First-principles data

## ScFeSi (space group P4/nmm)
rMS-RPBEl results
remark: doubtful: it includes the strain energy of another functional's geometry
energy of formation: -0.60 eV/atom